When Ca_Hf in monoclinic HfO2 [P21/c] (net magnetization 1 μB (q = -1), 0 μB (q = -2)) is calculated with DD-r²SCAN (remark: one charge is never the lowest (negative U); from an extrapolated curve; such values missed their lab check), the ΔE_rel at q = -1, initial geometry q = -2 is 1.22 eV and the dimensionless Huang–Rhys coupling constant S for the defect relaxing in charge state -1 from its charge -2 geometry is 36.

We ran DFT (r2SCAN) on Ni_Al in wurtzite AlN (net magnetization 3 μB (q = 0), 2 μB (q = -1)) (remark: such values missed their lab check) and found that its ΔE_rel at q = 0, initial geometry q = -1 is 0.58 eV, its dimensionless Huang–Rhys coupling constant S for the defect relaxing in charge state 0 from its charge -1 geometry is 7.4, its ħΩ (charge 0, 0/-1 configuration coordinate) is 68 meV, its ΔE_rel at q = -1, initial geometry q = 0 is 0.61 eV, its dimensionless Huang–Rhys coupling constant S for the defect relaxing in charge state -1 from its charge 0 geometry is 7.7 and its ħΩ (charge -1, 0/-1 configuration coordinate) is 68 meV.

When the Va_C–Ga_Si pair in 4H-SiC (on the hexagonal site of Si and the quasi-cubic site of C, magnetic moment 1 μB at charge 0 and 0 μB at charge -1, metastable configuration at charge 0) is calculated with DFT (r2SCAN) (remark: a lower electronic state was found; such values missed their lab check), the ΔE_rel at q = 0, initial geometry q = -1 is 0.61 eV, the dimensionless Huang–Rhys coupling constant S for the defect relaxing in charge state 0 from its charge -1 geometry is 18, the ħΩ (charge 0, 0/-1 configuration coordinate) is 30 meV, the ΔE_rel at q = -1, initial geometry q = 0 is 0.55 eV, the dimensionless Huang–Rhys coupling constant S for the defect relaxing in charge state -1 from its charge 0 geometry is 14 and the ħΩ (charge -1, 0/-1 configuration coordinate) is 34 meV.

When Fe_i in quartz (SiO2) [P3221] (μ_tot(q = +1) = 3 μB, μ_tot(q = 0) = 4 μB, q = +1 in a metastable atomic configuration) is calculated with hybrid DFT (HSE06) (remark: from an extrapolated curve; such values missed their lab check), the ΔE_rel at q = 0, initial geometry q = +1 is 2.63 eV.

We ran HISS on the Cl_i–Sb_Si pair in c-Si (μ_tot(q = +1) = 1 μB, μ_tot(q = 0) = 0 μB, q = +1 in a metastable atomic configuration) (remark: it has rearranged away from the named sites; one charge is never the lowest (negative U); the pair isn't bound at some charges; such values missed their lab check) and found that its ΔE_rel at q = +1, initial geometry q = 0 is 0.18 eV and its ΔE_rel at q = 0, initial geometry q = +1 is 0.19 eV.

When N_i in beta-Si3N4 [P63/m] (net magnetization 0 μB (q = +1), 1 μB (q = 0)) is calculated with DFT (r2SCAN) (remark: such values missed their lab check), the ΔE_rel at q = +1, initial geometry q = 0 is 0.86 eV, the dimensionless Huang–Rhys coupling constant S for the defect relaxing in charge state +1 from its charge 0 geometry is 18, the ħΩ (charge +1, +1/0 configuration coordinate) is 40 meV, the ΔE_rel at q = 0, initial geometry q = +1 is 1.02 eV, the dimensionless Huang–Rhys coupling constant S for the defect relaxing in charge state 0 from its charge +1 geometry is 17 and the ħΩ (charge 0, +1/0 configuration coordinate) is 53 meV.

When the Va_O–Ga_Zn pair in ZnGaInO4 [P2/m] (ordered cation arrangement, O site bonded to 3 In and 1 Zn at 2.12 Å on average, net magnetization 0 μB (q = +3), 1 μB (q = +2)) is calculated with DD-r²SCAN (remark: one charge is never the lowest (negative U); the pair isn't bound at some charges; from an extrapolated curve; such values missed their lab check), the ΔE_rel at q = +2, initial geometry q = +3 is 0.84 eV and the dimensionless Huang–Rhys coupling constant S for the defect relaxing in charge state +2 from its charge +3 geometry is 31.

We ran DFT (r2SCAN) on Ir on Al's site in alpha-Al2O3 [R-3c] (net spin 0 μB at charge 0 and 1 μB at charge -1) (remark: such values missed their lab check) and found that its ΔE_rel at q = 0, initial geometry q = -1 is 1.78 eV, its dimensionless Huang–Rhys coupling constant S for the defect relaxing in charge state 0 from its charge -1 geometry is 25, its ħΩ (charge 0, 0/-1 configuration coordinate) is 64 meV, its ΔE_rel at q = -1, initial geometry q = 0 is 1.73 eV, its dimensionless Huang–Rhys coupling constant S for the defect relaxing in charge state -1 from its charge 0 geometry is 28 and its ħΩ (charge -1, 0/-1 configuration coordinate) is 56 meV.